Zn3MgSr4 (space group Pmm2), yttrium dopant on a strontium site (next to 2 Mg and 5 Zn), 1 out of 16 by HSE06 hybrid DFT → DOS within ~0.4 eV of E_F 0.739 states/eV per atom
AlYCO (space group R-3m) by N12 → reciprocal of the direction-averaged inverse hole effective mass 0.390 m0
In2Ga2BAs5 (space group I-4m2), (100) surface, 4.0 Å film by r2SCAN+D3(BJ) → electron affinity (EA) 4.07 eV
Nb4TaSe2S2 (space group C2/m), (0 0 1) surface, 20.8 Å thick film by rev-vdW-DF2 → DOS within ~0.2 eV of E_F 0.502 states/eV per atom
NiPt2Fe3 (space group C2/m), (1 0 0) surface, 12.8 Å thick film by TASK → work function Φ 4.51 eV
KNaSrCaBr6 (space group R3) by PET-OMAD-S (machine-learned potential) → formation energy from the elements -2.02 eV per atom
InZnPS (space group R3m), cadmium dopant on a zinc site, 1 out of 7 by PBEsol+D3(BJ) (remark: doubtful: it includes the strain energy of another functional's geometry) → substitutional energy 0.14 eV
Hg3MgS3Se (space group R3m), (11-20) surface, 4.2 Å thick film by HISS+SOC → calculated smallest direct gap 2.797 eV
Sn2NbS6, sheet by vdW-DF3-opt1 → DOS within ~0.4 eV of E_F 0.283 states/eV per atom
Ni3Cu4 (space group C2/m), (001) surface, 10.4 Å film by r2SCAN+rVV10 → magnetic moment 0.23 μB/atom
Mg2Cr2O7 (space group C2/m), (110) surface, 14.8 Å film by HSE06 hybrid DFT (remark: doubtful: it includes the strain energy of another functional's geometry) → γ_surf 0.20 J m-2
Ti4Mo4C3N5 (space group P3m1) by rVV10 → DOS within ~0.4 eV of E_F 0.519 states/eV per atom
Gd2CoAl4Ge2 (space group I4/mmm), (100) surface, 4.1 Å film by HSE12s (remark: doubtful: it includes the strain energy of another functional's geometry) → γ_surf 1.18 J m-2
AlGa3P2As2 (space group Amm2), antimony dopant on an arsenic site, 1 out of 8 by rev-vdW-DF2 (remark: doubtful: it includes the strain energy of another functional's geometry) → substitutional energy 0.82 eV
In2Au4Sb (space group R-3m), (10-11) surface, 12.5 Å thick film by r2SCAN meta-GGA → work function Φ 4.49 eV
Sr2GaTaO6 (space group Fm-3m), neutral Sr vacancy, 40-atom cell, from the pure elements by r2SCAN+D3(BJ) → defect formation energy 9.94 eV
ZnHgBe2S4 (space group Cm) by PBEsol+D3(BJ) → calculated maximum gap around the Fermi energy 1.645 eV, calculated gap between the highest occupied and lowest unoccupied levels 1.645 eV
6R-TaS2, tellurium dopant on a tantalum site (site 2 of 2), 1 out of 8 by optB88-vdW → substitutional energy 5.55 eV
CuAu2 (space group I4/mmm), (0 0 1) surface, 11.0 Å thick film by GGA-PBEsol → calculated bandgap energy 0.00 eV
D019 MoCo3 (space group P63/mmc), Cd substituting for Mo, 1 in 6 by GGA-PBEsol → DOS within ~0.4 eV of E_F 1.142 states/eV per atom, net spin magnetization integrated over the cell 0.000 μB, maximum local spin moment 0.000 μB
InZnAgPd (space group F-43m), (1 1 0) surface, 6.8 Å thick film by r2SCAN meta-GGA → DOS within ~0.2 eV of E_F 0.406 states/eV per atom
CeSrI4 (space group C2/c) by r2SCAN meta-GGA → DOS within ~0.4 eV of E_F 0.438 states/eV per atom, degree of spin polarisation around E_F 71.95 %, maximum local spin moment 1.479 μB
Nb3AsS6 (space group P2_1/m) by r2SCAN meta-GGA → a-axis lattice constant 10.38 Å, b lattice parameter 3.440 Å, cell length c 11.05 Å, ρ 4.862 g/cm³, mean nearest-neighbor separation 2.427 Å, β (conventional cell) 109.1 °
ZnMgO2 (space group P3m1), neutral zinc vacancy, 36-atom supercell, referenced to the pure elements by r2SCAN meta-GGA → defect formation energy 6.28 eV
MgCa2Ba (space group P4/mmm), indium dopant on a magnesium site, 1 out of 8 by WC → substitutional energy -1.06 eV
InSc2YC (space group P4/mmm) by r2SCAN+D3(BJ) → volume 20.2 A^3/atom
Ru3AuAl4 (space group Pmmm), Ge substituting for Al (next to 6 Al and 8 Ru), 1 in 16 by r2SCAN+SOC → DOS within ~0.4 eV of E_F 0.189 states/eV per atom
Cu4Y3Si4 (space group C2/m), cobalt dopant on a copper site, 1 out of 12 by r2SCAN meta-GGA → DOS within ~0.4 eV of E_F 0.248 states/eV per atom, degree of spin polarisation around E_F -7.41 %
YLaGe3 (space group Cmcm) by r2SCAN meta-GGA → DOS within ~0.2 eV of E_F 0.525 states/eV per atom
rock-salt PuTe, (1 1 0) surface, 10.9 Å thick film by GGA-PBEsol → DOS within ~0.2 eV of E_F 4.362 states/eV per atom, degree of spin polarisation around E_F 94.80 %, maximum local spin moment 5.348 μB
Ag2MnSbSe4 (space group Pmn21), neutral Ag vacancy, 32-atom cell by HSE06 hybrid DFT → net spin magnetization integrated over the cell 17.25 μB, maximum local spin moment 4.460 μB
Hf5Te4 (space group I4/m), (101) surface, 7.0 Å film by r2SCAN+D3(BJ) → calculated bandgap energy 0.00 eV